First-principles data

A neutral Ru-on-Fe antisite in RuFeP4 (P2/m) (24-atom cell) was studied in r²SCAN, where its mean outward shift of the defect site's first shell of neighbours equals 0.066 Å and its largest shift of a host atom equals 0.071 Å.

A neutral V_Na center in Na2CdBr4 (Cmmm) (supercell of 28 atoms) was studied in GGA-PBEsol, where its calculated widest gap near the Fermi level equals 3.183 eV and its calculated gap between filled and empty levels equals 0.000 eV.

Within r²SCAN, a (001)-oriented Y2ZrSb3 surface (I4/mmm) (t_film = 9.0 Å) is found to have a mean distance to the nearest neighbour of 2.982 Å, a distance between the film's outermost nuclei of 6.144 Å and a shortest distance between two atoms of 2.923 Å.

Ru2CoAl3 (P4/nmm) was studied in SevenNet-0 (machine-learned potential), where its elastic constant C44 equals 68.63 GPa, its Poisson's ratio (Hill average) equals 0.358, its longitudinal speed of sound in a polycrystal equals 6.045 km/s, its transverse speed of sound in a polycrystal equals 2.843 km/s and its elastic Debye temperature equals 405.2 K.

Within LDA, a (010)-oriented TiPt2 surface (Immm) (t_film = 11.3 Å) is found to have a density of states within about 0.2 eV of the Fermi level of 0.879 states/eV per atom.

Within TM, the (100) surface of SrPt2GaAl (I-4m2) (10.5 Å film) is found to have a density of states within about 0.2 eV of the Fermi level of 0.482 states/eV per atom.

Within HSE, a (10-10)-oriented Fe3Al2Ge surface (P6_3/mmc) (t_film = 8.4 Å) is found to have a calculated band gap of 0.00 eV.

a (110)-oriented Nb2Co2GaSb surface (I-42d) (t_film = 8.2 Å) was studied in r²SCAN, where its calculated band gap equals 0.00 eV.

Fe3Ir3Co8 (Cmmm) was studied in r²SCAN+rVV10, where its calculated band gap equals 0.00 eV.

BiSbTe3 (R3m) was studied in r²SCAN+D4 (remark: doubtful: it includes the strain energy of another functional's geometry), where its formation energy equals -0.20 eV per atom.

Within Hartree-Fock, a Pt_B center in zinc-blende boron phosphide (1 out of 27) (remark: doubtful) is found to have a net spin moment of the cell of 0.500 μB and a largest spin moment on one atom of 0.206 μB.

Within r²SCAN, a (11-20) slab of palladium diselenide (thickness ~8 Å, Mo replacing the outermost Pd atoms) is found to have a calculated band gap of 0.00 eV.

a (001)-oriented MgZrSn surface (P4/nmm) (t_film = 7.8 Å) was studied in HSE (remark: doubtful: it includes the strain energy of another functional's geometry), where its surface energy equals 1.27 J/m².

Within GAM, an isolated sheet of Sc2CF2 is found to have an electron affinity of 3.89 eV.

Within GGA-PBEsol, a Si_Al center in C15 ScAl2 (1 out of 16) is found to have a density of states within about 0.4 eV of the Fermi level of 0.513 states/eV per atom.

Within HSE, a (101)-oriented Pd5Ag surface (P4/mmm) (t_film = 10.7 Å) is found to have a work function of 4.85 eV.

Rh2AsSb (P21/c) was studied in PET-OMat-S (machine-learned potential), where its bulk modulus equals 142 GPa.

SnAu2F8 (P-1) was studied in rVV10, where its shear modulus (Hill average) equals 11.24 GPa, its Young's modulus (Hill average) equals 29.97 GPa and its Poisson's ratio (Hill average) equals 0.333.

a (110)-oriented Ti3FeIr2 surface (P4/mmm) (t_film = 4.1 Å) was studied in r²SCAN+SOC, where its density of states within about 0.2 eV of the Fermi level equals 1.003 states/eV per atom, its largest spin moment on one atom equals 2.688 μB and its largest orbital moment on one atom, in size equals 0.071 μB.

Within r²SCAN+rVV10, a neutral V_Ti center (site 2 of 4) in Ti7CuAl6 (P2/m) (supercell size: 28 atoms, reference: pure elements) (remark: doubtful: it includes the strain energy of another functional's geometry) is found to have a formation energy of 2.13 eV.

A neutral V_Al center in ordered CuIn0.5Al0.5O2 (C2/m) (supercell of 32 atoms) was studied in HSE, where its calculated widest gap near the Fermi level equals 0.925 eV, its calculated gap between filled and empty levels equals 0.260 eV, its net spin moment of the cell equals 3 μB and its largest spin moment on one atom equals 0.450 μB.

Within HSEsol, MoRh2Zn (P4/mmm) is found to have a calculated band gap of 0.00 eV.

Cs2MgSnTe4 (I-42m) was studied in PET-MAD-S 1.6+D3(BJ) (machine-learned potential), where its bulk modulus equals 18 GPa.

Within GGA-PBEsol, the (001) surface of KNaZnO2 (C2/c) (8.9 Å film) is found to have an electron affinity of 1.97 eV.

Within rVV10, an isolated sheet of V2Se (P4/nmm) (2 ML) is found to have a cleavage energy of 0.57 J/m².

Na7PbLi8S8 (Cm) (middle one of the dopant pairs) was studied in r²SCAN, where its interaction energy of the pair (negative for attraction) equals -0.770 eV.

Mg4NbSbAs6 (Cm) was studied in PBEsol+DMFT, where its largest lasting moment of a d shell in the paramagnet equals 0.028 μB and its largest instantaneous moment of a d shell equals 1.687 μB.

Ti5Nb3N8 (P-1) was studied in r²SCAN, where its density of states within about 0.4 eV of the Fermi level equals 0.444 states/eV per atom.

The (110) surface of Ti5Ru4Pd (P4/mmm) (8.7 Å film) was studied in GGA-PBEsol, where its density of states within about 0.2 eV of the Fermi level equals 0.747 states/eV per atom.

a (100)-oriented ScZrTiAl surface (P4/nmm) (t_film = 4.2 Å) was studied in GGA-PBEsol, where its surface energy equals 1.58 J/m².

Within r²SCAN, a neutral V_In center (next to 1 Bi and 5 Te) in In4BiTe3 (I4/mmm) (supercell of 32 atoms) is found to have a mean outward shift of the defect site's first shell of neighbours of 0.042 Å and a largest shift of a host atom of 0.209 Å.

Within r²SCAN, Ni substituting for Cu in Sc3Cu (Pnma) (1 in 8) is found to have a substitution energy of -0.40 eV.